Computed values

Cd₃STe₂ (space group #44)
functional: vdW-DF2
bulk modulus B0: 34 GPa

Au₄Cu (space group #139)
functional: MACE-MPA-0 (machine-learned potential)
bulk modulus B0: 133 GPa

InGeSb (space group R3m)
functional: LDA
bulk modulus B0: 35 GPa

Ti₅CuNi₂ (space group #123)
functional: PBEsol
bulk modulus B0: 147 GPa

Zr₃Pt₂NiSi₃ (space group #44)
functional: PET-OMat-S (machine-learned potential)
bulk modulus B0: 152 GPa

Cs₂I₃BrF₂ (space group #107)
functional: N12
bulk modulus B0: 10 GPa

Co₂PdFe₂ (space group #12)
functional: PET-OMat-S (machine-learned potential)
bulk modulus B0: 175 GPa

MgSiO3 post-perovskite (space group Cmcm)
functional: PBEsol
bulk modulus B0: 213 GPa
observed: bulk modulus 248 GPa (post-perovskite, zero-pressure value from equation-of-state fit to high-pressure data, laser-heated diamond anvil cell)